DFT results

| Formula | Case | Functional | ²⁷Al quadrupolar coupling constant [MHz] | Spin density integrated over the atom's Voronoi cell [electrons] |
|---|---|---|---|---|
| Al1 N1 | substitutional Ca impurity at the Al site, charge 0, spin 1/2, about Cs symmetry, nucleus: Al with 4 N at 1.88 to 1.90 Å, 3.28 Å from the atom with the most spin, mean of 2 alike | PBEsol on HSE06 geometries | 2.40 | -0.001 |